Calculated properties

trigonal molybdenum palladium silicide (MoPd3Si5) [P3m1] by r2SCAN+rVV10 → enthalpy of formation -0.1 eV atom⁻¹
tetragonal lanthanum palladium gallium silicide (LaPdGa2Si) [I4mm] by HSE (remark: doubtful: it includes the strain energy of another functional's geometry) → enthalpy of formation -0.9 eV atom⁻¹
SnGeC10 [P3m1] by MS0 → enthalpy of formation 0.9 eV atom⁻¹
AgHg5Cu [I4mm] by HSE → enthalpy of formation 0.1 eV atom⁻¹
tetragonal scandium telluride (ScTe4) [P4/mcc] by rSCAN (remark: doubtful: it includes the strain energy of another functional's geometry) → enthalpy of formation -0.7 eV atom⁻¹
C3H7SbO2 [P-1] by r2SCAN+D3(BJ) → enthalpy of formation -0.3 eV atom⁻¹
cubic Ca6CrSO7 [F-43m] by GGA-PBEsol → enthalpy of formation -2.6 eV atom⁻¹
GeSi4C [Imm2] by GGA-PBEsol → enthalpy of formation 0.2 eV atom⁻¹
post-perovskite MgGeO3 [Cmcm] by optB88-vdW → enthalpy of formation -2.2 eV atom⁻¹; vs measured: MgGeO3 (phase not stated): formation enthalpy = -1208.3 kJ/mol (298 K)
monoclinic lead lanthanum niobium oxide (Pb2LaNbO6) [C2/m] by vdW-DF-cx (remark: doubtful: it includes the strain energy of another functional's geometry) → enthalpy of formation -2.4 eV atom⁻¹
tetragonal lithium silver scandium selenide (LiAgSc2Se4) [I-4] by MACE-MPA-0 (machine-learned potential) → enthalpy of formation -1.2 eV atom⁻¹
tetragonal barium praseodymium scandium oxide (BaPr2Sc2O7) [I4/mmm] by r²SCAN (remark: doubtful: it includes the strain energy of another functional's geometry) → enthalpy of formation -3.7 eV atom⁻¹
BaCo4O7 [P63/m] by r²SCAN (remark: not the ground state) → enthalpy of formation -1.6 eV atom⁻¹
trigonal barium scandium hafnium oxide (Ba3Sc2HfO9) [P-3m1] by GGA-PBEsol → enthalpy of formation -3.1 eV atom⁻¹
rhombohedral ordered In0.5Al0.5S [R-3m] by WC (remark: doubtful: it includes the strain energy of another functional's geometry) → enthalpy of formation -0.8 eV atom⁻¹
tetragonal lutetium copper oxide (Lu2CuO4) [I4/mmm] by SevenNet-l3i5 (machine-learned potential) → enthalpy of formation -2.7 eV atom⁻¹
monoclinic Si6H18F2N2Pd [C2/m] by rVV10 → enthalpy of formation -0.2 eV atom⁻¹
GeSiCSn [Pmm2] by r²SCAN → enthalpy of formation 0.5 eV atom⁻¹
monoclinic ordered TaTe1.25S0.75 [Cm] by r2SCAN+rVV10 → enthalpy of formation -0.7 eV atom⁻¹
orthorhombic cadmium sulfide (CdS) [Cmcm] by rVV10 → enthalpy of formation -0.5 eV atom⁻¹; vs measured: CdS (P63mc): formation enthalpy = -144 kJ/mol (298 K)
monoclinic ordered Ba0.5Sr0.5Ge2 [P2/m] by r²SCAN → enthalpy of formation -0.6 eV atom⁻¹
monoclinic ordered SrMg0.25Zn0.75Ge [C2/c] by PET-OMat-S (machine-learned potential) → enthalpy of formation -0.5 eV atom⁻¹
trigonal ordered GaTe0.125Se0.5S0.375 [P3m1] by PET-OMAD-S+D3(BJ) (machine-learned potential) → enthalpy of formation -0.5 eV atom⁻¹
Tl2Ti2O7 [C2/m] by DFT-LDA (remark: doubtful: it includes the strain energy of another functional's geometry) → enthalpy of formation -2.3 eV atom⁻¹
tetragonal nickel antimonide (Ni3Sb) [I4/mmm] by HSE → enthalpy of formation -0.2 eV atom⁻¹; vs measured: Ni3Sb (δ, Pmmn): formation enthalpy = -75.3 kJ/mol
monoclinic potassium yttrium bismuth sulfide (K2YBiS4) [P2/m] by vdW-DF3-opt2 → enthalpy of formation -1.5 eV atom⁻¹
ZrMo2O8 [C2/m] by rev-vdW-DF2 → enthalpy of formation -2.5 eV atom⁻¹
triclinic AlSb2Se [P-1] by DFT-LDA (remark: doubtful: it includes the strain energy of another functional's geometry) → enthalpy of formation -0.3 eV atom⁻¹
tetragonal zirconium tantalum antimonide (Zr2TaSb) [P4/mmm] by PET-OMat-S (machine-learned potential) → enthalpy of formation -0.3 eV atom⁻¹
tetragonal Pt-Ni-Al compound PtNiAl2 [I-4m2] by GGA-PBEsol → enthalpy of formation -0.8 eV atom⁻¹
Ba3ZnTaNbO9 [P3m1] by GGA-PBEsol → enthalpy of formation -2.9 eV atom⁻¹
monoclinic Sr2YScCu4Zn4 [C2/m] by r²SCAN → enthalpy of formation -0.2 eV atom⁻¹